{"formula": "clean cobalt (0001) surface", "case": "ordered monolayer of the phosphonic acid C12H27O3P (R-PO(OH)2 → RPO3H* + ½ H2, R = dodecyl), 4.76 molecules per nm², 1 per cell", "xc": "rev-vdW-DF2", "remark": "this kind of calculation missed its lab check; such tilts were far too large", "angle between the chain axis and the surface normal [deg]": 20}
{"formula": "amorphous In-Ga-Zn oxide (In:Ga:Zn = 1:3:6)", "case": "O atom (bonded to 2 Ga and 1 Zn at 1.83 to 2.07 Å), defect-free, quenched sample 6", "xc": "r2SCAN", "remark": "such values missed their lab check; a learned potential made the glass", "electric quadrupole coupling constant C_Q of the O-17 nucleus [MHz]": 5.83, "quadrupolar asymmetry parameter ηQ": 0.32}
{"formula": "one-layer AgInP2Se6 sheet adopting the CuInP2S6 structure", "case": "relaxed from a polar start, dipole pointing down", "xc": "r2SCAN+rVV10", "remark": "it has no polar well", "lattice const. [Å]": 6.490}
{"formula": "TaI5 adsorbed on Si-terminated TaSi2(10-12) precovered with 6.5 CH3 per nm²", "case": "1.53 nm² cell", "xc": "RPBE//rev-vdW-DF2", "remark": "the same calculation in rev-vdW-DF2 missed its lab check on clean surfaces; the surface itself rearranges; an adsorbed state may be short-lived; the clean surface was searched harder than the layer; it binds differently on the clean surface", "shift in adsorption energy vs. the clean surface (positive if weaker) [eV]": 1.08}
{"formula": "amorphous GeSe2", "case": "one CO2 molecule, at one cell's lowest site, centred 2.96 Å from the nearest atom of the undisturbed glass, closest contact O to Se 3.05 Å", "xc": "r2SCAN on r2SCAN+rVV10 geometries", "remark": "not checked against measurements; a learned potential made the glass", "insertion energy (from the gas phase, negative when bound) [eV]": 0.03}
{"formula": "InSb (F-43m) with S replacing 6.25% of the Sb atoms (9.0×10²⁰ cm⁻³)", "case": "periodic array of neutral dopants, at the undoped r2SCAN+rVV10 lattice, no spin-orbit coupling", "xc": "r2SCAN", "remark": "not checked against measurements; the Fermi level is uncertain; the doped cell's gap is inverted; the sampled k-points may miss some valleys", "height of the Fermi level above the conduction band bottom [eV]": 1.162}
{"formula": "octafluorocyclobutane adsorbed on bare InP(110)", "case": "coverage 0.68 per nm², intact", "xc": "r2SCAN+rVV10", "surface deformation energy [eV]": 0.01, "molecular deformation energy on adsorption [eV]": 0.02, "interaction energy between the deformed adsorbate and the deformed surface [eV]": -0.50, "dispersion component of the adsorption energy from the nonlocal correlation functional [eV]": -0.32}
{"formula": "sinoite (disilicon dinitride oxide)", "case": "Cr-on-Si substitution, charge -2, spin 2, about C1 symmetry, nucleus: O with 1 Si at 1.58 Å and 1 Cr at 1.90 Å, 1.9 Å from the atom with the most spin", "xc": "HSE06", "PAW-sphere p spin population of the atom [electrons]": 0.017}
{"formula": "H interstitial in amorphous In-Ga-Zn-O (In:Ga:Zn = 2:1:1)", "case": "171-atom sample no. 8, Fermi level at the conduction band minimum, against ½H2", "xc": "HSE06 (relaxed in HSE06)", "remark": "a learned potential made the glass; the activation energy is too high, to judge by measurements", "E_f + Em (lowest formation energy, long-range migration barrier), q = +1 [eV]": 0.12}
{"formula": "hydroxylated m-HfO2(-111) with 2.3 terminal and 2.3 bridging OH groups per nm²", "case": "reaction Ni(CO)4 → Ni(CO)3* + CO (neutral ligand's displacement), 1.31 nm² cell", "xc": "transition-state theory on ωB97M-V//r2SCAN+rVV10", "remark": "not checked against measurements", "log10 of the reaction rate per free site in s⁻¹ from the gas at 1 Torr and 100 °C": -5.0, "log10 of the reaction rate per free site in s⁻¹ from the gas at 1 Torr and 200 °C": -3.8, "log10 of the reaction rate per free site in s⁻¹ from the gas at 1 Torr and 300 °C": -2.9, "log10 of the reaction rate per free site in s⁻¹ from the gas at 1 Torr and 400 °C": -2.3, "log10 k_ads→TS (k in s⁻¹) at 100 °C": -3.0, "log10 k_ads→TS (k in s⁻¹) at 200 °C": 0.4}
{"formula": "InSb (F-43m) with N replacing 6.25% of the Sb atoms (9.0×10²⁰ cm⁻³)", "case": "periodic array of neutral dopants, at the undoped r2SCAN+rVV10 lattice, no spin-orbit coupling", "xc": "HSE06 on r2SCAN geometries", "remark": "not checked against measurements; the doped cell's gap is inverted; the doped cell is a semimetal", "rms electron–impurity matrix element times supercell volume at momentum transfer 0.96 Å⁻¹, 0.72 eV from the band edge [eV Å³]": 160}
{"formula": "Cl adatom on Ag(100)", "xc": "PBEsol", "remark": "not checked against measurements", "Ead, free-atom reference (negative for exothermic adsorption) [eV]": -3.388}
{"formula": "hydroxylated anatase TiO2(001) at a terminal OH coverage of 4.7 nm⁻²", "case": "O atom (bonded to O, and to Ti of the surface) of intact adsorbed O3, coverage 0.78 per nm²", "xc": "r2SCAN+rVV10", "remark": "the real surface's full reconstruction is left out", "length of the O–O bond [Å]": 1.27, "bond length between adsorbate O and surface Ti [Å]": 2.50, "z − z(top heavy atom of the adsorbate-free surface) [Å]": 0.6}
{"formula": "a-In–Ga–Zn–O with cation ratio In:Ga:Zn = 2:3:1", "case": "Ga atom (bonded to 4 O at 1.81 to 1.88 Å), defect-free, quenched sample 6", "xc": "HSE06 on r2SCAN geometries", "remark": "such values missed their lab check; a learned potential made the glass", "⁷¹Ga quadrupole coupling constant (C_Q) [MHz]": 11.0}
{"formula": "near-interface oxygen vacancy in the Al2O3/Ga-terminated GaAs(001) stack", "case": "0.1 Å into the amorphous Al2O3 from interface 1, the upper cation-terminated (001) face of GaAs against Al2O3", "xc": "HISS", "remark": "one site in one model; includes a wider rearrangement of the stack; a lower structure may be missing; the same calculation in HSE06 missed its lab check", "defect transition level (+2/0) above EV of GaAs [eV]": 1.48}
{"formula": "interstitial H near the interface of SiO2 on the polar faces of Al0.25Ga0.75N", "case": "3.6 Å into the amorphous SiO2 from interface 1, the metal face, (0001), of Al0.25Ga0.75N against SiO2, bonded to 1 O at charge +1, bonded to 1 Si at charge -1, Fermi level at the VBM of Al0.25Ga0.75N, against H2 molecules", "xc": "r2SCAN", "remark": "one site in one model; the defect moves or rebonds away from this site; not converged with the cell's size; not checked against measurements", "E^f (q = 0) [eV]": 2.10, "E^f (q = -1) [eV]": 2.96}